Formula	Space group	Case	Theory	Remark	Result
gas-phase ion-pair formation e⁻ + HfCpBr → HfCp⁺ + Br⁻ + e⁻	-	-	ωB97M-V//ωB97X-D3(BJ)	not checked against measurements; a ground state's spin is unsure; spin-contaminated	thermochemical threshold energy at 0 K 7.49 eV
gaseous HfF	-	name: hafnium monofluoride	PBE0-D3(BJ)//ωB97X-D3(BJ)	not checked against measurements; more diffuse functions might bind the anion more; the ion is at best metastable	adiabatic electron affinity 0.22 eV
hexagonal gallium mononitride	-	point defect Li_Ga, charge -1, spin 1/2, about C3v symmetry, nucleus: N with 3 Ga at 1.88 to 1.90 Å and 1 Li at 1.96 Å, 3.44 Å from the atom with the most spin, mean of 3 alike	HSE06	-	principal ¹⁴N hyperfine value (smallest in size) 0.70 MHz; principal ¹⁴N hyperfine value (middle in size) 0.71 MHz; principal ¹⁴N hyperfine value (largest in size) 4.43 MHz; core-polarization part of the isotropic ¹⁴N hyperfine coupling -1.14 MHz
Ce-doped tetragonal ZrO₂ (P42/nmc) with 12.5% of the cation sites substituted	-	stress-free, Zr₂₈Ce₄O₆₄ SQS supercell, one configuration	r²SCAN+rVV10	not checked against measurements	Hill bulk modulus 187 GPa; Hill shear modulus 74 GPa
5-layer stack of WS2 in AbA BcB CaC AbA BaB stacking	-	bottom-up stacking notation, uppercase anions	LDA	not checked against measurements	spacing between the facing atomic planes of layers 1 and 2 (from the bottom) 2.936 Å; spacing between the facing atomic planes of layers 2 and 3 (from the bottom) 2.940 Å; spacing between the facing atomic planes of layers 3 and 4 (from the bottom) 2.940 Å; spacing between the facing atomic planes of layers 4 and 5 (from the bottom) 2.948 Å
AlCl/Al₃Sc(111) with mixed Al/Sc termination	-	-	RPBE//rev-vdW-DF2	the same calculation in rev-vdW-DF2 missed its lab check	adsorption energy (negative if bound) -1.80 eV; formation energy (against Al(s), HCl(g) and H2(g)) -1.46 eV
the reaction CHCHC* → CHC* + CH* on Rh(111) precovered with 7.9 O per nm²	-	1.01 nm² cell	harmonic transition-state theory on RPBE//rev-vdW-DF2	the layer rearranges into a higher form than its reference, and a lower one may exist; the search may have missed a lower arrangement of the layer	log10 of the forward rate constant in s⁻¹ (200 °C) -2.1; log10 of the forward rate constant in s⁻¹ (300 °C) 0.6; log10 of the forward rate constant in s⁻¹ (400 °C) 2.5; log10 of the backward rate constant in s⁻¹ (300 °C, per site at unit coverages) 3.6
α-cristobalite SiO2(101) with 4.9 single silanols per nm²	-	band of the O-H stretch of OH bonded to Hf (the 2nd highest in wavenumber of 3 such; one mode per cell) at the reacting site before the step Hf-O-H* + SiH3(NiPr2) → Hf-O-SiH3* + HNiPr2 (earlier: HfCl4 binds at O-H and loses Cl as HCl, then H2O replaces the grafted group's Cl with OH, releasing HCl (three times)), 1.6 nm² cell	r²SCAN+rVV10	not checked against measurements	infrared intensity (per cell, field normal to the surface) 0.5 km/mol
*C₂H₅ → *C₂H₄ + *H on t-MoSi₂(112) (tetragonal phase, Si-terminated)	-	-	r²SCAN+rVV10//rev-vdW-DF2	the same calculation in rev-vdW-DF2 missed its lab check	activation barrier from the adsorbed reactant 1.97 eV
gallium zinc oxide (amorphous, 1 Ga per 5 Zn)	-	O atom (bonded to 4 Zn at 1.90 to 2.03 Å), defect-free, melt-quenched sample 1	HSE06 on r²SCAN geometries	such values missed their lab check; a learned potential made the glass; the sign means little, as η is near 1	quadrupole coupling C_Q of ¹⁷O -1.84 MHz
gas-phase dissociative electron attachment e⁻ + Zr(OMe)3 → Zr(OMe)2⁻ + OCH3	-	-	PBE0-D3(BJ)//ωB97X-D3(BJ)	not checked against measurements	thermochemical threshold energy at 0 K 4.46 eV
InGaZnO4	P2/m	Al on Zn's site next to a vacancy of In, Ga and Zn ordered in rows, charge -1, spin 1/2, on the In site with 6 O at a mean 2.19 Å, about Cs symmetry, nucleus: In with 6 O at 2.11 to 2.29 Å, 3.97 Å from the atom with the most spin, mean of 2 alike	DD-PBE0 on HSE06 geometries	the isotropic part lacks core polarization	isotropic ¹¹⁵In hyperfine coupling a -2.81 MHz; axial ¹¹⁵In hyperfine coupling b (A∥ = a + 2b) 0.25 MHz
monoclinic-phase (001) HfO₂ on top of a-SiO₂	-	O vacancy (charge 0; 1.8 Å into the monoclinic HfO2 from the interface; nearest its centre are Hf at 1.9 Å, Hf at 2.1 Å and Hf at 2.2 Å) in a stack	PBEsol on HSE06 geometries	atoms' shifts narrowly missed their lab check; one small model of the interface	initial-state O 1s binding-energy shift caused by the defect (mean over 2 atoms 2.8 Å from the defect's centre, the higher in value of 2 sorts there) 0.11 eV; initial-state O 1s binding-energy shift caused by the defect (mean over 4 atoms 3.0 Å from the defect's centre) 0.03 eV; initial-state O 1s binding-energy shift caused by the defect (one atom 3.5 Å from the defect's centre) -0.02 eV; initial-state Hf 4f binding-energy shift caused by the defect (one atom 3.5 Å from the defect's centre) 0.04 eV; initial-state O 1s binding-energy shift caused by the defect (mean over 2 atoms 3.6 Å from the defect's centre) 0.01 eV; initial-state O 1s binding-energy shift caused by the defect (one atom 3.7 Å from the defect's centre) -0.03 eV
GeSi3	P-4m2	S on Ge's site, an ordered alloy	HSE06	-	distance from the S atom to its nearest neighbour, Si (charge 0) 2.38 Å; displacement of the S atom from the lattice site (charge 0) 0.03 Å
(0001)-oriented β-Si₃N₄ with 6.0 NH₂ and 6.0 NH surface species per nm²	-	band of the bend of NH bonded to two Si (the 3rd highest in wavenumber of 3 such; one mode per cell) at the reacting site after the step N-H* + SiMe3Cl → N-SiMe2Cl* + CH4, computational cell 1.5 nm² in area	PBEsol	such values missed their lab check in r2SCAN+rVV10; the product may have lower forms	harmonic wavenumber 950 cm-1
an isolated pair of neutral C and Fe atoms	-	lowest electronic state found, relative to the separate atoms	scalar-relativistic Hartree-Fock	not checked against measurements	interaction energy (0.8 Å apart) 54.96 eV; interaction energy (0.9 Å apart) 31.21 eV; interaction energy (1 Å apart) 18.46 eV; interaction energy (1.1 Å apart) 11.45 eV; interaction energy (1.2 Å apart) 7.424 eV; interaction energy (1.3 Å apart) 4.869 eV